Compound & Symmetry & System & Method & Remark & Result \\
\hline
In3PSb2 & P-3m1 & - & DFT-HSE06 & - & density of states within about 0.4 eV of the Fermi energy 0.414 states/eV per atom \\
silver copper indium sulfide (AgCuIn2S4) & I-42m & - & DFT-PBEsol & - & VRH shear modulus G 21.20 GPa; aggregate Young's modulus Y (VRH) 57.79 GPa; elastic constant C11 87.63 GPa; elastic constant C12 64.35 GPa; elastic constant C13 60.92 GPa; elastic constant C33 84.57 GPa \\
barium oxide (Ba2O) & P4/nmm & (100)-oriented surface, 12.6 Å thin film & DFT-HSE06 & - & work function Φ 2.0 eV \\
MnCr2TeO8 & Cmmm & - & r²SCAN+rVV10 & not the ground state & density of states within about 0.4 eV of the Fermi energy 0.198 states/eV per atom; spin polarization around the Fermi energy 90.11 %; largest local magnetic moment (spin contribution) 2.910 μB \\
CoPt2 & P-62m & (10-10) surface, 6.3 Å film & DFT-HSE06 & doubtful & work function Φ 5.2 eV \\
ordered In0.5Ga0.5As0.5Sb0.5 & P2221 & (110)-oriented surface, 13.0 Å thin film & PBEsol+D3(BJ) & - & electron affinity (EA) 4.0 eV \\
Zr-Pd compound Zr3Pd5 & P4/mmm & neutral Zr vacancy defect (14-fold site), 32 atoms per supercell & DFT-HSE06 & - & density of states within about 0.4 eV of the Fermi energy 0.467 states/eV per atom \\
ordered Ru2ZnSn0.5Ge0.5 & P4/mmm & - & DFT-r2SCAN & - & a 4.292 Å; c 6.134 Å \\